Relaxed structures from a DFT study of Ga in place of Ti at the head-to-tail 90° domain wall on (101) in tetragonal PbTiO3

They can include metastable forms and reference structures, such as a clean host or a free molecule. Learned potentials proposed many of the starting structures, and made any amorphous part.

The defect with the wall at one place (GaO156Pb52Ti51, charge -1), relaxed in r2SCAN+rVV10:
260
Lattice="5.7218 7.7498 0 -5.7218 7.7498 0 3.587 -0.0001 37.0891" pbc="T T T"
O -4.196 5.812 0.394
O 1.526 5.813 0.393
O -4.195 9.688 0.393
O 1.527 9.687 0.394
O -1.324 1.937 0.451
O -1.325 5.813 0.453
O -1.324 9.688 0.451
O -1.325 13.562 0.45
O 0.128 3.875 1.818
O 0.128 7.75 1.818
O 5.85 7.75 1.818
O 0.129 11.625 1.818
Ti -0.07 1.938 2.066
Ti -0.071 5.812 2.066
Ti -0.07 9.687 2.066
Ti -0.07 13.562 2.065
Pb 2.685 3.875 2.193
Pb -3.037 7.75 2.193
Pb 2.685 7.749 2.193
Pb 2.685 11.625 2.193
O 1.475 1.937 3.247
O 1.475 5.812 3.247
O 1.475 9.687 3.247
O 1.475 13.562 3.247
O -1.385 5.812 3.265
O 4.337 5.812 3.264
O -1.385 9.687 3.264
O 4.336 9.687 3.264
O 2.789 3.875 4.665
O -2.933 7.75 4.666
O 2.789 7.75 4.666
O 2.789 11.625 4.666
Ti -3.186 5.812 4.93
Ti 2.536 5.812 4.93
Ti -3.186 9.687 4.93
Ti 2.536 9.687 4.93
Pb -0.444 3.875 5.041
Pb -0.444 7.75 5.041
Pb 5.277 7.75 5.04
Pb -0.444 11.625 5.04
O 1.228 1.937 6.109
O -1.624 5.812 6.103
O 1.228 5.812 6.109
O 4.098 5.812 6.103
O -1.624 9.688 6.103
O 1.228 9.687 6.109
O 4.098 9.687 6.103
O 1.228 13.562 6.109
O -0.323 3.875 7.528
O 5.399 7.75 7.528
O -0.323 7.75 7.528
O -0.323 11.625 7.528
Ti -0.58 1.938 7.791
Ti -0.58 5.813 7.791
Ti -0.579 9.688 7.791
Ti -0.58 13.562 7.791
Pb 2.16 3.875 7.912
Pb -3.561 7.75 7.911
Pb 2.16 7.75 7.912
Pb 2.161 11.625 7.912
O 0.988 1.938 8.96
O -1.89 5.813 8.968
O 0.988 5.813 8.96
O 3.832 5.813 8.968
O -1.89 9.688 8.968
O 0.988 9.687 8.96
O 3.832 9.687 8.968
O 0.988 13.563 8.96
O 2.284 3.875 10.386
O -3.438 7.75 10.386
O 2.284 7.75 10.386
O 2.284 11.625 10.386
Ti 2.044 1.938 10.655
Ti 2.044 5.813 10.655
Ti 2.044 9.688 10.655
Ti 2.044 13.563 10.655
Pb -0.941 3.875 10.769
Pb -0.941 7.751 10.769
Pb 4.781 7.75 10.77
Pb -0.941 11.626 10.77
O 0.723 1.938 11.831
O -2.119 5.813 11.816
O 0.723 5.813 11.831
O 3.603 5.813 11.817
O -2.119 9.688 11.817
O 0.723 9.688 11.831
O 3.603 9.688 11.816
O 0.723 13.563 11.831
O -0.801 3.876 13.226
O -0.801 7.751 13.226
O 4.921 7.75 13.227
O -0.801 11.625 13.227
Ti -0.969 5.814 13.512
Ti 4.753 5.813 13.514
Ti -0.969 9.688 13.513
Ti 4.753 9.688 13.513
Pb 1.781 3.877 13.609
Pb -3.94 7.751 13.609
Pb 1.782 7.751 13.609
Pb 1.782 11.626 13.609
O 0.539 1.939 14.642
O 0.538 5.813 14.642
O 0.539 9.687 14.642
O 0.539 13.563 14.642
O -2.337 5.813 14.696
O 3.387 5.813 14.7
O -2.335 9.688 14.698
O 3.387 9.688 14.698
O 1.943 3.877 16.066
O -3.779 7.751 16.066
O 1.943 7.75 16.066
O 1.943 11.625 16.066
Ti 2.125 1.94 16.34
Ti 2.127 5.814 16.342
Ti 2.125 9.688 16.34
Ti 2.124 13.564 16.339
Pb -0.641 3.877 16.48
Pb -0.641 7.751 16.48
Pb 5.081 7.752 16.485
Pb -0.641 11.626 16.485
O 0.593 1.938 17.509
O -2.264 5.814 17.512
O 0.594 5.813 17.509
O 3.456 5.813 17.52
O -2.267 9.689 17.517
O 0.593 9.689 17.508
O 3.455 9.688 17.517
O 0.594 13.563 17.51
O -0.717 3.877 18.922
O -0.717 7.751 18.922
O 5.007 7.751 18.927
O -0.715 11.626 18.927
Ti -0.475 5.814 19.212
Ti 5.246 5.814 19.218
Ti -0.474 9.686 19.215
Ti 5.248 9.691 19.215
Pb 2.498 3.88 19.346
Pb 2.498 7.748 19.346
Pb -3.225 7.76 19.329
Pb 2.496 11.617 19.329
O 0.845 1.94 20.376
O -2.035 5.814 20.358
O 0.841 5.814 20.38
O 3.698 5.814 20.38
O -2.028 9.69 20.372
O 0.845 9.687 20.376
O 3.694 9.688 20.372
O 0.846 13.564 20.378
O 2.409 3.877 21.803
O -3.335 7.756 21.788
O 2.409 7.75 21.803
O 2.387 11.621 21.788
Ti 2.622 13.563 22.047
Ti 2.647 1.939 22.081
Ti 2.643 5.814 22.098
Ti 2.647 9.688 22.081
Pb 5.613 7.767 22.222
Pb -0.109 11.61 22.222
Pb -0.102 3.906 22.251
Pb -0.103 7.721 22.252
O 1.093 1.938 23.243
O -1.793 5.813 23.217
O -1.757 9.679 23.245
O 1.093 9.689 23.243
O 3.965 9.698 23.245
O 1.078 13.563 23.23
O 1.099 5.814 23.256
O 3.958 5.814 23.268
O -0.198 3.877 24.677
O -0.198 7.75 24.677
O 5.529 7.752 24.674
O -0.193 11.625 24.674
Ti 5.791 5.813 24.938
Ga 0.105 5.814 24.976
Pb -2.64 7.723 25.048
Ti 0.057 9.68 24.952
Ti 5.778 9.698 24.952
Pb 3.082 11.655 25.047
Pb 2.991 3.921 25.09
Pb 2.992 7.707 25.089
O 1.366 1.959 26.127
O -1.501 5.813 26.114
O 4.25 5.813 26.125
O -1.501 9.687 26.122
O 1.366 9.669 26.128
O 4.221 9.69 26.121
O 1.382 13.563 26.113
O 1.482 5.812 26.219
O -2.816 7.749 27.543
O 2.906 11.628 27.543
O 2.933 3.863 27.561
O 2.932 7.763 27.561
Ti 3.179 1.927 27.797
Ti 3.152 5.814 27.776
Ti 3.178 9.7 27.797
Ti 3.187 13.563 27.773
Pb 0.455 3.925 27.856
Pb 0.455 7.702 27.857
Pb 6.149 7.747 27.902
Pb 0.427 11.63 27.902
O 1.601 1.935 28.971
O -1.24 5.814 28.973
O 1.613 5.813 29.003
O 4.468 5.814 28.973
O -1.247 9.678 28.991
O 1.601 9.691 28.971
O 4.474 9.698 28.991
O 1.595 13.563 28.963
O 0.283 3.88 30.404
O 0.283 7.746 30.404
O 5.997 7.751 30.387
O 0.275 11.625 30.387
Ti 6.262 5.813 30.629
Ti 0.542 9.677 30.627
Ti 6.264 9.699 30.627
Pb 3.53 3.879 30.738
Ti 0.543 5.813 30.653
Pb 3.53 7.747 30.737
Pb -2.194 7.752 30.743
Pb 3.528 11.623 30.743
O 1.838 1.936 31.828
O -1.041 5.813 31.822
O 4.683 5.813 31.817
O -1.039 9.688 31.818
O 1.838 9.69 31.827
O 4.683 9.688 31.818
O 1.837 13.563 31.826
O 1.84 5.813 31.851
O 3.37 3.875 33.245
O -2.353 7.75 33.242
O 3.37 7.751 33.245
O 3.368 11.626 33.242
Ti 3.619 1.939 33.485
Ti 3.615 5.813 33.487
Ti 3.619 9.687 33.485
Ti 3.616 13.562 33.49
Pb 0.889 3.872 33.592
Pb 0.889 7.752 33.592
Pb 6.609 7.752 33.587
Pb 0.887 11.623 33.587
O 2.047 1.937 34.664
O -0.798 5.813 34.685
O 2.049 5.813 34.67
O 4.925 5.813 34.682
O -0.796 9.687 34.683
O 2.047 9.688 34.663
O 4.925 9.688 34.683
O 2.046 13.563 34.663
O 0.722 3.875 36.075
O 6.444 7.75 36.072
O 0.722 7.75 36.075
O 0.722 11.625 36.072
Ti 0.906 5.812 36.34
Ti 6.626 5.812 36.338
Ti 0.906 9.688 36.339
Ti 6.627 9.686 36.339
Pb 3.89 3.875 36.416
Pb 3.89 7.749 36.416
Pb -1.832 7.75 36.417
Pb 3.89 11.624 36.417

The defect with the wall at one place (GaO156Pb52Ti51, charge -1), relaxed in r2SCAN+rVV10:
260
Lattice="5.7218 7.7498 0 -5.7218 7.7498 0 2.1353 -0.0001 37.0891" pbc="T T T"
O 1.133 1.939 0.374
O -1.716 5.813 0.432
O 1.134 5.813 0.374
O 4.008 5.813 0.428
O -1.715 9.687 0.431
O 1.133 9.687 0.374
O 4.007 9.688 0.431
O 1.133 13.562 0.374
O -0.273 3.876 1.799
O -0.273 7.75 1.799
O 5.45 7.751 1.799
O -0.272 11.625 1.799
Ti -0.459 1.939 2.073
Ti -0.461 5.813 2.075
Ti -0.459 9.687 2.073
Ti -0.458 13.563 2.072
Pb 2.306 3.876 2.214
Pb -3.416 7.75 2.219
Pb 2.306 7.75 2.214
Pb 2.305 11.625 2.219
O 1.074 1.938 3.243
O 1.073 5.813 3.243
O 3.932 5.813 3.246
O 1.074 9.688 3.243
O 1.074 13.563 3.244
O -1.788 5.813 3.255
O -1.787 9.688 3.251
O 3.935 9.688 3.251
O 2.382 3.876 4.657
O -3.342 7.75 4.663
O 2.382 7.75 4.657
O 2.379 11.625 4.663
Ti 2.138 5.813 4.947
Ti -3.583 5.813 4.954
Ti -3.585 9.691 4.951
Ti 2.137 9.685 4.951
Pb -0.835 3.88 5.082
Pb -0.836 7.747 5.082
Pb 4.889 7.76 5.065
Pb -0.833 11.617 5.065
O 0.819 1.94 6.111
O -2.035 5.813 6.116
O 0.822 5.813 6.115
O 3.698 5.813 6.094
O -2.03 9.687 6.108
O 0.819 9.686 6.111
O 3.692 9.689 6.108
O 0.817 13.563 6.113
O -0.746 3.877 7.539
O -0.746 7.75 7.539
O 4.999 7.755 7.524
O -0.723 11.621 7.524
Ti -0.98 5.813 7.835
Ti -0.983 9.688 7.818
Ti 4.738 9.689 7.818
Ti -0.958 13.563 7.783
Pb 1.766 3.906 7.987
Pb 1.766 7.721 7.988
Pb -3.95 7.767 7.959
Pb 1.772 11.61 7.959
O 0.571 1.938 8.98
O -2.293 5.813 9.006
O 0.565 5.813 8.992
O 3.457 5.813 8.953
O -2.301 9.698 8.981
O 0.571 9.689 8.98
O 3.42 9.679 8.981
O 0.586 13.563 8.966
O 1.864 3.877 10.413
O 1.864 7.75 10.413
O -3.864 7.752 10.41
O 1.858 11.625 10.41
Ti 1.61 1.948 10.688
Ga 1.561 5.813 10.712
Ti 1.61 9.679 10.688
Ti 1.597 13.563 10.675
Pb -1.324 3.921 10.826
Pb -1.324 7.706 10.826
Pb 4.306 7.723 10.783
Pb -1.416 11.654 10.783
O 3.168 5.814 11.85
O 0.284 13.563 11.849
O 0.3 1.959 11.864
O -2.585 5.813 11.862
O -2.555 9.691 11.858
O 0.3 9.668 11.864
O 3.167 9.687 11.858
O 0.182 5.814 11.952
O -1.264 3.863 13.297
O 4.485 7.749 13.279
O -1.264 7.764 13.297
O -1.237 11.628 13.279
Ti -1.482 5.814 13.511
Ti 4.204 5.814 13.508
Ti -1.509 9.701 13.532
Ti 4.213 9.677 13.532
Pb 1.215 3.923 13.594
Pb -4.479 7.747 13.637
Pb 1.215 7.705 13.594
Pb 1.243 11.63 13.637
O 0.069 1.936 14.706
O -2.797 5.814 14.709
O 0.057 5.814 14.737
O 2.91 5.814 14.708
O -2.805 9.699 14.726
O 0.069 9.691 14.706
O 2.917 9.678 14.726
O 0.075 13.564 14.698
O 1.388 3.881 16.138
O 1.388 7.747 16.138
O -4.326 7.752 16.122
O 1.396 11.626 16.122
Ti 1.129 1.949 16.361
Ti 1.129 5.814 16.387
Ti 1.129 9.678 16.361
Ti 1.132 13.564 16.363
Pb -1.858 3.88 16.471
Pb -1.858 7.748 16.471
Pb 3.866 7.753 16.477
Pb -1.856 11.624 16.477
O -0.167 1.937 17.561
O -3.012 5.814 17.551
O -0.17 5.814 17.584
O 2.712 5.814 17.556
O -3.012 9.689 17.552
O -0.167 9.69 17.562
O 2.71 9.689 17.552
O -0.166 13.564 17.56
O -1.698 3.875 18.978
O -1.698 7.752 18.978
O 4.025 7.751 18.975
O -1.696 11.626 18.975
Ti -1.943 5.813 19.22
Ti 3.779 5.813 19.224
Ti -1.946 9.688 19.218
Ti 3.775 9.689 19.218
Pb 0.784 3.873 19.325
Pb 0.784 7.753 19.325
Pb 6.508 7.752 19.32
Pb 0.786 11.624 19.32
O 2.469 1.939 20.416
O -0.377 5.814 20.402
O 2.469 5.814 20.418
O 5.348 5.814 20.396
O -0.374 9.689 20.396
O 2.469 9.688 20.416
O 5.348 9.688 20.396
O 2.469 13.563 20.415
O 0.951 3.875 21.807
O 0.951 7.751 21.807
O 6.674 7.751 21.804
O 0.952 11.626 21.804
Ti 0.77 1.937 22.07
Pb 3.508 3.874 22.149
Ti 0.77 5.813 22.071
Pb -2.213 7.75 22.148
Pb 3.508 7.751 22.149
Ti 0.77 9.689 22.07
Pb 3.508 11.626 22.148
Ti 0.771 13.563 22.069
O 2.283 1.938 23.214
O 2.284 5.813 23.215
O 2.283 9.689 23.214
O 2.284 13.563 23.214
O -0.587 5.813 23.273
O 5.134 5.813 23.27
O -0.588 9.689 23.271
O 5.133 9.687 23.271
O 3.682 3.875 24.638
O -2.04 7.75 24.638
O 3.681 7.75 24.638
O 3.682 11.625 24.638
Ti -1.843 5.813 24.886
Ti 3.879 5.813 24.885
Ti -1.843 9.687 24.886
Ti 3.879 9.688 24.886
Pb 1.122 3.875 25.013
Pb 1.122 7.75 25.013
Pb 6.844 7.75 25.013
Pb 1.122 11.625 25.013
O 2.334 1.938 26.067
O -0.527 5.813 26.085
O 2.334 5.813 26.067
O 5.195 5.813 26.083
O -0.527 9.688 26.084
O 2.334 9.688 26.067
O 5.195 9.688 26.083
O 2.334 13.563 26.067
O 1.02 3.875 27.485
O 1.02 7.75 27.485
O 6.741 7.75 27.485
O 1.02 11.625 27.485
Ti 1.272 1.938 27.75
Ti 1.272 5.812 27.749
Ti 1.272 9.687 27.749
Ti 1.272 13.562 27.749
Pb 4.252 3.875 27.86
Pb -1.47 7.75 27.86
Pb 4.252 7.75 27.86
Pb 4.252 11.625 27.86
O 2.58 1.938 28.929
O -0.29 5.812 28.923
O 2.58 5.812 28.929
O 5.432 5.813 28.922
O -0.29 9.687 28.922
O 2.58 9.687 28.929
O 5.432 9.687 28.922
O 2.58 13.562 28.928
O 4.13 3.875 30.347
O -1.592 7.75 30.347
O 4.13 7.75 30.347
O 4.13 11.625 30.347
Ti -1.336 5.812 30.61
Ti 4.386 5.812 30.61
Ti -1.336 9.687 30.61
Ti 4.386 9.687 30.61
Pb 1.646 3.875 30.731
Pb 1.646 7.75 30.731
Pb 7.368 7.75 30.731
Pb 1.646 11.625 30.731
O 2.819 1.938 31.779
O -0.026 5.812 31.788
O 2.819 5.812 31.779
O 5.696 5.812 31.787
O -0.025 9.687 31.788
O 2.819 9.687 31.779
O 5.696 9.687 31.788
O 2.819 13.562 31.779
O 1.522 3.875 33.205
O 1.521 7.75 33.205
O 7.243 7.75 33.205
O 1.521 11.625 33.205
Ti 1.762 1.938 33.475
Ti 1.762 5.812 33.475
Ti 1.762 9.687 33.475
Ti 1.762 13.562 33.474
Pb 4.747 3.875 33.589
Pb -0.975 7.75 33.59
Pb 4.747 7.75 33.589
Pb 4.747 11.625 33.59
O 0.203 5.812 34.637
O 5.925 5.812 34.636
O 0.203 9.687 34.636
O 5.925 9.688 34.637
O 3.082 1.938 34.651
O 3.082 5.812 34.651
O 3.082 9.687 34.651
O 3.082 13.562 34.651
O 4.607 3.875 36.046
O -1.115 7.75 36.047
O 4.607 7.75 36.046
O 4.607 11.625 36.047
Ti -0.945 5.813 36.335
Ti 4.777 5.813 36.334
Ti -0.945 9.687 36.334
Ti 4.777 9.688 36.334
Pb 2.028 3.876 36.43
Pb 2.028 7.75 36.43
Pb 7.749 7.75 36.43
Pb 2.027 11.625 36.43

The defect with the wall at one place (GaO156Pb52Ti51, charge -1), relaxed in r2SCAN+rVV10:
260
Lattice="5.7218 7.7498 0 -5.7218 7.7498 0 3.587 -0.0001 37.0891" pbc="T T T"
O -1.315 1.938 0.441
O -4.188 5.813 0.385
O -1.315 5.813 0.441
O 1.534 5.813 0.385
O -4.188 9.688 0.385
O -1.315 9.688 0.441
O 1.534 9.688 0.385
O -1.315 13.563 0.441
O 0.134 3.875 1.808
O 0.134 7.75 1.808
O 5.856 7.75 1.808
O 0.134 11.625 1.808
Ti -0.06 1.938 2.067
Ti -0.061 5.813 2.067
Ti -0.06 9.688 2.067
Ti -0.06 13.563 2.067
Pb 2.698 3.876 2.199
Pb -3.024 7.75 2.199
Pb 2.697 7.75 2.199
Pb 2.698 11.626 2.199
O 1.482 1.938 3.242
O 1.482 5.813 3.242
O 1.482 9.688 3.242
O 1.482 13.563 3.242
O -1.38 5.813 3.257
O 4.342 5.813 3.257
O -1.38 9.688 3.257
O 4.342 9.688 3.257
O 2.796 3.875 4.66
O -2.926 7.75 4.66
O 2.796 7.75 4.66
O 2.796 11.625 4.66
Ti -3.172 5.813 4.934
Ti 2.55 5.813 4.934
Ti -3.172 9.688 4.934
Ti 2.549 9.688 4.934
Pb -0.429 3.876 5.051
Pb -0.429 7.75 5.051
Pb 5.293 7.751 5.051
Pb -0.429 11.625 5.051
O 1.237 1.938 6.106
O -1.615 5.813 6.102
O 1.237 5.813 6.106
O 4.108 5.813 6.101
O -1.615 9.688 6.101
O 1.237 9.688 6.106
O 4.107 9.688 6.101
O 1.237 13.563 6.106
O -0.313 3.875 7.525
O -0.313 7.75 7.525
O 5.408 7.75 7.525
O -0.314 11.625 7.525
Ti -0.564 1.938 7.799
Ti -0.563 5.813 7.799
Ti -0.563 9.688 7.799
Ti -0.563 13.563 7.798
Pb 2.179 3.875 7.924
Pb -3.543 7.75 7.925
Pb 2.179 7.75 7.925
Pb 2.179 11.626 7.925
O 0.999 1.937 8.962
O -1.877 5.813 8.97
O 1 5.813 8.961
O 3.843 5.813 8.968
O -1.878 9.687 8.969
O 0.999 9.688 8.962
O 3.844 9.688 8.969
O 0.999 13.563 8.963
O 2.295 3.875 10.387
O -3.427 7.75 10.388
O 2.294 7.751 10.387
O 2.295 11.626 10.388
Ti 2.061 1.937 10.667
Ti 2.061 5.813 10.666
Ti 2.061 9.689 10.667
Ti 2.06 13.563 10.669
Pb -0.921 3.875 10.79
Pb -0.922 7.751 10.79
Pb 4.801 7.751 10.787
Pb -0.921 11.625 10.787
O 0.735 1.938 11.835
O -2.11 5.813 11.827
O 0.736 5.812 11.834
O 3.615 5.813 11.821
O -2.109 9.688 11.824
O 0.735 9.688 11.835
O 3.613 9.687 11.824
O 0.735 13.563 11.838
O -0.794 3.874 13.237
O 4.928 7.749 13.233
O -0.793 7.752 13.237
O -0.795 11.627 13.233
Ti -0.962 5.813 13.535
Ti 4.762 5.813 13.53
Ti -0.96 9.692 13.534
Ti 4.762 9.685 13.534
Pb 1.791 3.868 13.623
Pb -3.928 7.749 13.639
Pb 1.791 7.76 13.624
Pb 1.794 11.628 13.638
O 0.547 1.936 14.652
O -2.323 5.813 14.719
O 0.549 5.813 14.65
O 3.387 5.814 14.701
O -2.33 9.687 14.711
O 0.547 9.691 14.652
O 3.392 9.689 14.711
O 0.545 13.563 14.66
O 1.938 3.872 16.073
O -3.763 7.75 16.085
O 1.937 7.755 16.073
O 1.959 11.626 16.085
Ti 2.107 5.814 16.331
Ti 2.13 1.939 16.363
Ti 2.129 9.689 16.363
Ti 2.124 13.564 16.376
Pb -0.648 3.861 16.511
Pb 5.084 7.723 16.538
Pb -0.648 7.767 16.51
Pb -0.638 11.655 16.537
O 0.601 1.938 17.529
O 0.588 5.813 17.515
O 3.431 5.813 17.51
O -2.258 9.697 17.534
O 0.601 9.689 17.528
O 3.464 9.679 17.534
O 0.609 13.564 17.542
O -2.266 5.813 17.555
O -0.705 3.875 18.949
O -0.706 7.752 18.948
O 5.009 7.749 18.952
O -0.714 11.628 18.951
Ti -0.452 5.814 19.218
Ti -0.467 9.697 19.232
Ti 5.256 9.681 19.233
Pb 2.56 3.905 19.324
Ga 5.302 5.813 19.252
Pb 2.561 7.724 19.324
Pb -3.257 7.703 19.365
Pb 2.464 11.675 19.365
O 0.845 1.918 20.408
O -1.987 5.814 20.405
O 0.86 5.814 20.394
O 3.703 5.813 20.397
O -2.017 9.69 20.403
O 0.844 9.71 20.407
O 3.706 9.687 20.404
O 0.963 13.562 20.492
O 2.387 3.878 21.824
O 2.388 7.749 21.824
O -3.308 7.763 21.839
O 2.415 11.614 21.84
Ti 2.663 1.95 22.077
Ti 2.673 5.814 22.053
Pb 5.66 7.702 22.137
Ti 2.663 9.677 22.077
Pb -0.062 11.674 22.137
Ti 2.637 13.563 22.057
Pb -0.089 3.879 22.183
Pb -0.089 7.748 22.183
O 1.086 1.94 23.25
O 1.08 5.814 23.243
O -1.771 5.814 23.254
O 3.965 5.814 23.255
O -1.764 9.697 23.271
O 1.086 9.687 23.25
O 3.958 9.679 23.272
O 1.098 13.563 23.28
O -0.233 3.875 24.669
O 5.496 7.746 24.685
O -0.232 7.752 24.669
O -0.226 11.63 24.685
Ti 0.038 5.813 24.91
Ti 5.761 5.813 24.934
Ti 0.039 9.699 24.908
Ti 5.76 9.677 24.907
Pb 3.021 3.873 25.026
Pb -2.698 7.747 25.022
Pb 3.022 7.752 25.026
Pb 3.024 11.628 25.022
O 1.332 1.939 26.109
O -1.54 5.813 26.098
O 1.332 5.813 26.109
O 4.179 5.813 26.103
O -1.54 9.687 26.099
O 1.332 9.687 26.109
O 4.182 9.688 26.099
O 1.334 13.563 26.131
O 2.874 3.876 27.526
O -2.846 7.751 27.528
O 2.874 7.75 27.526
O 2.876 11.625 27.529
Ti 3.143 1.937 27.768
Ti 3.139 5.813 27.773
Ti 3.142 9.688 27.768
Ti 3.14 13.563 27.77
Pb 0.402 3.873 27.877
Pb 0.402 7.752 27.878
Pb 6.125 7.752 27.882
Pb 0.404 11.623 27.883
O 1.564 5.813 28.95
O 1.565 1.939 28.95
O -1.283 5.813 28.962
O 4.439 5.813 28.965
O -1.282 9.688 28.963
O 1.565 9.687 28.95
O 4.44 9.688 28.963
O 1.567 13.563 28.956
O 0.261 3.875 30.377
O 0.261 7.75 30.377
O 5.984 7.751 30.38
O 0.262 11.625 30.38
Ti 0.523 5.812 30.625
Ti 6.247 5.813 30.627
Ti 0.525 9.687 30.626
Ti 6.246 9.688 30.626
Pb 3.509 3.875 30.738
Pb -2.213 7.75 30.737
Pb 3.509 7.751 30.738
Pb 3.509 11.625 30.736
O 1.829 1.939 31.813
O -1.05 5.813 31.804
O 1.828 5.812 31.813
O 4.672 5.813 31.805
O -1.049 9.687 31.804
O 1.829 9.687 31.813
O 4.672 9.688 31.804
O 1.829 13.563 31.816
O 3.37 3.875 33.23
O -2.352 7.75 33.23
O 3.37 7.75 33.23
O 3.369 11.625 33.23
Ti 3.616 1.937 33.483
Ti 3.617 5.813 33.483
Ti 3.616 9.688 33.483
Ti 3.616 13.562 33.483
Pb 0.884 3.875 33.591
Pb 0.884 7.75 33.59
Pb 6.606 7.75 33.591
Pb 0.883 11.625 33.591
O 2.051 1.938 34.653
O -0.792 5.812 34.67
O 2.05 5.813 34.653
O 4.93 5.813 34.671
O -0.792 9.687 34.671
O 2.05 9.687 34.653
O 4.93 9.688 34.671
O 2.051 13.562 34.654
O 0.732 3.875 36.063
O 0.732 7.75 36.063
O 6.454 7.75 36.063
O 0.732 11.625 36.063
Ti 0.908 5.813 36.337
Ti 6.63 5.813 36.337
Ti 0.908 9.687 36.337
Ti 6.63 9.688 36.337
Pb 3.886 3.875 36.422
Pb -1.836 7.75 36.422
Pb 3.886 7.75 36.421
Pb 3.886 11.626 36.421
